rhombohedral MoB2, (11-20) face, slab thickness = 6.0 Å | MACE-MPA-0 (machine-learned potential) | surface formation energy 2.91 J/m²
HfO2 (Pbca), (001) surface, 10.2 Å film | PET-MAD-S 1.6 (machine-learned potential) | surface formation energy 1.86 J/m²
LiAlPI (R3m), (11-20) surface, 4.2 Å film | vdW-DF-cx (remark: doubtful: it includes the strain energy of another functional's geometry) | surface formation energy -0.25 J/m²
PbSnSSe (P3m1), (11-20) face, slab thickness = 8.1 Å | WC (remark: doubtful: it includes the strain energy of another functional's geometry) | surface formation energy 0.33 J/m²
ferruccite (NaBF4), (001) face, slab thickness = 6.9 Å | GGA-PBEsol | surface formation energy 0.12 J/m²
NbTiGe2 (Cmmm), (010) face, slab thickness = 7.0 Å | PET-OMAD-S (machine-learned potential) | surface formation energy 1.16 J/m²
Cd4S3Te (R-3m), (11-20) face, slab thickness = 9.7 Å | r2SCAN+D3(BJ)-ATM (remark: doubtful: it includes the strain energy of another functional's geometry) | surface formation energy 0.74 J/m²
WNbSi4 (Cmmm), (100) face, slab thickness = 9.1 Å | GGA-PBE (remark: doubtful: it includes the strain energy of another functional's geometry) | surface formation energy 2.13 J/m²
Co3Fe2 (I4/mmm), (001) face, slab thickness = 7.1 Å | GGA-PBE | surface formation energy 2.37 J/m²
HgCdSeTe (P3m1), (11-20) face, slab thickness = 4.6 Å | r2SCAN+rVV10 (remark: doubtful: it includes the strain energy of another functional's geometry) | surface formation energy 0.25 J/m²
Ir3Rh (C2/m), (010) surface, 4.1 Å film | GGA-PBEsol | surface formation energy 3.23 J/m²
Cu5Ni (Cmmm), (010) face, slab thickness = 15.9 Å | GGA-PBEsol | surface formation energy 1.82 J/m²